* TiCoAl2 (space group P4/mmm): LDA (remark: without LO-TO splitting) highest zone-center phonon frequency 428 cm⁻¹
* CoNiCuSn₂ (space group P3m1, trigonal), biaxial ε∥ = +1%, (11-20) plane: PBEsol (remark: without LO-TO splitting) highest zone-center phonon frequency 271 cm⁻¹
* Sc₄N₃ (space group Pm-3m, cubic): PBEsol (remark: without LO-TO splitting) highest zone-center phonon frequency 501 cm⁻¹
* Ga5N2As2Sb (space group R3m): r2SCAN (remark: without LO-TO splitting) highest zone-center phonon frequency 625 cm⁻¹
* Ta₂VC (space group P6₃/mmc, hexagonal): r2SCAN (remark: without LO-TO splitting) highest zone-center phonon frequency 656 cm⁻¹
* LaGaSe₂ (space group P2₁, monoclinic), +3% biaxial strain parallel to (001), zero out-of-plane strain: HSE06 (remark: without LO-TO splitting) highest zone-center phonon frequency 220 cm⁻¹
* AlSCl (space group P3m1, trigonal), under uniaxial strain of +1.5% in the [1-100] direction: PET-OMAD-S+D3(BJ) (machine-learned potential) (remark: without LO-TO splitting) highest zone-center phonon frequency 570 cm⁻¹
* Mg2Zn3SSe4 (space group R3m), +0.8% biaxial strain in the (10-10) plane: PBEsol (remark: without LO-TO splitting) highest zone-center phonon frequency 329 cm⁻¹
* Hf₂WAl₃ (space group R-3m, rhombohedral), under uniaxial strain of -1.5% in the [0001] direction: r2SCAN (remark: without LO-TO splitting) highest zone-center phonon frequency 491 cm⁻¹
* InGaAl4N3P3 (space group Cm), +3% uniaxial strain along [100]: SevenNet-l3i5 (machine-learned potential) (remark: without LO-TO splitting) highest zone-center phonon frequency 624 cm⁻¹
* W2ZnO4 (space group Fd-3m), -1.5% biaxial strain in the (111) plane: PET-MAD-S 1.6 (machine-learned potential) (remark: without LO-TO splitting) highest zone-center phonon frequency 716 cm⁻¹
* MgScCu₂ (space group Fm-3m, cubic), biaxial ε∥ = -1%, (111) plane: r2SCAN (remark: without LO-TO splitting) highest zone-center phonon frequency 288 cm⁻¹
* Au₂Ni₃ (space group I4/mmm, tetragonal), pressurized to 3 GPa: r2SCAN (remark: without LO-TO splitting) highest zone-center phonon frequency 234 cm⁻¹
* Mg2SiGeAs4 (space group I-4): PET-OMat-S (machine-learned potential) (remark: without LO-TO splitting) highest zone-center phonon frequency 367 cm⁻¹
* Lu₂AsBi (space group R-3m, rhombohedral): HSE06 (remark: without LO-TO splitting) highest zone-center phonon frequency 165 cm⁻¹
* ordered SrBr₀.₇₅Cl₁.₂₅ (space group Pm, monoclinic), applied [100]–[010] shear of +3.6%: r2SCAN (remark: without LO-TO splitting) highest zone-center phonon frequency 203 cm⁻¹